Calculated properties

[r²SCAN+rVV10 with independent particles and HSE06's gap, at 589 nm] Sr₃(BO₃)₂ in R3̄c, rhombohedral: birefringence at 589 nm (if below the direct band gap) = 0.088, n at 589 nm (for ħω < direct E_g) = 1.72
[anisotropic Eliashberg theory in PBEsol] LaTh2 in R-3m: superconducting transition temperature from anisotropic Eliashberg theory = 3.1 K
[a calculation of masses (PBEsol's bands fitted to HSE06's, without spin-orbit coupling)] SrMg2As2 in P-3m1: N_v*K* (electrons, HSE06) = 7.0, m*_DOS,e (HSE06) = 1.33 mₑ, smallest principal electron effective mass (HSE06) = 0.26 mₑ, m_e* (HSE06, heaviest direction) = 1.79 mₑ, minimum vertical separation between the two lowest conduction bands near the CBM (HSE06) = 1.39 eV, assured N_v*K* for electrons (HSE06) = 7.0
[DFT (r2SCAN)] BaPd in Pm3̄m, cubic: V/N = 29.0 A^3/atom
[DFT (r2SCAN)] LiNi₂Si in Fm3̄m, cubic: ρ(300 K) for 8 nm × 8 nm wire from r2SCAN = 15.2 uOhm cm
[hybrid DFT (HSE06)] BaCuAs in P6₃/mmc, hexagonal: ΔH_f = -0.91 eV atom⁻¹
[rev-vdW-DF2] Sc₂PCl₂ in P3̄m1, trigonal: total magnetic moment per atom = 0.00 Bohr magnetons per atom
[DFT (PBEsol)] Nb₂GeH₂ in I4/mmm, tetragonal: ω_log = 16.2 meV, λ_L (clean limit) = 54 nm, ξ_0 (clean limit) = 71 nm, relative spread of the superconducting gap Δ_k across the Fermi surface = 45 %, λ_ep⟨(ħω)²⟩ = 770 meV²
[an independent-particle absorption spectrum (r²SCAN, shifted to HSE06's gap)] RbKNa₂Te₄ in P6̄m2, hexagonal: E(α = 1 μm⁻¹) = 3.27 eV, ion-clamped dielectric constant within the independent-particle approximation (IPA) = 4.45, variation of the optical absorption onset with polarisation = 0.70 eV, computed optical absorption edge minus bandgap = 2.45 eV
[DFT (r2SCAN)] PbBr₄ in C2/m, monoclinic: total magnetic moment per atom = 0.00 Bohr magnetons per atom
[r²SCAN+rVV10] Li₂CaHg in Fm3̄m, cubic: V/N = 20.9 A^3/atom
[DFT (r2SCAN)] MgPdSn in P6̄2m, hexagonal: total magnetic moment per atom = 0.00 Bohr magnetons per atom
[r²SCAN+rVV10] Ta₂Si₂CN₄ in P3̄m1, trigonal: total magnetic moment per atom = 0.00 Bohr magnetons per atom
[r²SCAN+rVV10] CaBeSiO₄ in I4̄, tetragonal: total magnetic moment per atom = 0.00 Bohr magnetons per atom
[r²SCAN+rVV10] HgGaBSe₄ in I4̄, tetragonal (remark: without LO-TO splitting): highest optical phonon frequency at Γ = 592 cm-1
[DFT (r2SCAN)] NaBa4Al3N6 in Im-3m: D_calc = 4.11 g/cm^3, E_hull (compound itself excluded from the hull) = 489 meV per atom, crystal binding energy relative to isolated atoms = 4.05 eV atom⁻¹
[r²SCAN+rVV10] TeCl in C2/m, monoclinic: total magnetic moment per atom = 0.00 Bohr magnetons per atom
[DFT (PBEsol)] MgGa₂ in P6̄2m, hexagonal: ΔH_f = -0.14 eV atom⁻¹; vs experiment: MgGa2 (phase not stated): formation enthalpy = -27.72 kJ/mol (derived from measured fusion and liquid mixing enthalpies, fusion and mixing calorimetry)
[r²SCAN+rVV10] BaSr2Ge2N2 in P21/m: transport spin polarisation P_t (negative for minority spin) = 0.0 %, RMS Fermi velocity v_F,rms = 5.08 10⁵ m/s, minimum plasma energy ħω_p over all directions = 0.57 eV, ρλ = 52.3 10⁻¹⁶ Ω m², product of bulk resistivity and mean free path along the most favourable axis = 18.5 10⁻¹⁶ Ω m², ρ_0λ along the worst transport axis = 759.9 10⁻¹⁶ Ω m²
[DFT (PBE)] YZrBi in I4/mmm, tetragonal: V/N = 26.7 A^3/atom
[DFT (r2SCAN)] CaBe2P2 in P-3m1: electronic contribution to the dielectric constant = 8.62
[the Bethe-Salpeter equation (on r²SCAN's bands)] CsSc(SO4)2 in P-3m1: lowest singlet exciton binding energy from the Bethe–Salpeter equation = 1.606 eV, splitting between the lowest singlet and the lowest bright exciton = 332 meV, total oscillator strength of the lowest bright exciton = 0.80 per nm³, exciton singlet–triplet splitting = 37.8 meV
[r²SCAN+rVV10] ZrCuSiAs in P4/nmm, tetragonal: ΔH_f = -0.70 eV atom⁻¹
[r²SCAN+rVV10] KLi₅Se₃ in Imm2, orthorhombic: V/N = 20.5 A^3/atom
[DFT (r2SCAN)] ZnTe2O5 in Pbcn: D_calc = 5.68 g/cm^3, E_hull (compound itself excluded from the hull) = 25 meV per atom, crystal binding energy relative to isolated atoms = 3.74 eV atom⁻¹
[DFT (r2SCAN)] ScGa₃Al₂ in P4/mmm, tetragonal: V/N = 16.8 A^3/atom
[hybrid DFT (HSE06)] KAgI₂ in Pnma, orthorhombic: computed minimum direct band gap = 3.32 eV, computed band-gap energy (incl. SOC) = 3.08 eV
[phonons alone in r²SCAN, at 300 K] BaPdGe in P2₁3, cubic: r2SCAN electron mean free path at room temperature = 10.8 nm
[r²SCAN+D4] Ag₂IF·H₂O in P2₁, monoclinic: V/N = 15.9 A^3/atom
[DD-r²SCANH with spin-orbit coupling] CsInF₃ in Fm3̄m, cubic: DD-r2SCANH minimum direct gap minus fundamental gap = 0.37 eV
[a learned potential, harmonic, on a structure that the potential relaxed and DFT didn't] BaTeF₆ in Pm, monoclinic: wavenumber of the lowest-lying q = 0 optical phonon computed with an ML potential (negative for an unstable mode) = 53 cm-1, ML-potential frequency of the top Gamma-point phonon excluding the LO shift = 618 cm-1, lowest vibrational wavenumber among modes that double the unit cell (machine-learned force field, negative when imaginary) = 13 cm-1, largest imaginary phonon frequency from a machine-learning potential (given as negative, 0 if none) = 0 cm-1, highest phonon frequency from a machine-learned interatomic potential = 660 cm-1, ⟨ω_ph⟩ (ML potential) = 251 cm-1
[DFT-LDA] LiTaNbS₄ in P2/m, monoclinic: V/N = 16.9 A^3/atom